α-cristobalite SiO<sub>2</sub>(101) at a hydroxyl coverage of 4.9 nm⁻² (one OH per silanol Si), reaction B-O-H* + GaMe3 → B-O-GaMe2* + CH4 (next cycle's ligand exchange; following O-H* + BCl3 → O-BCl2* + HCl and then O-BCl2* + H2O → O-BCl(OH)* + HCl and then O-BCl(OH)* + H2O → O-B(OH)2* + HCl; the grafted B is bonded to one O of the surface), 1.63 nm² cell by HSE06-D3(BJ)//r2SCAN+rVV10 -> position of the reacted slab's lowest empty electronic state relative to E<sub>vac</sub> after release of any product gas -1.12 eV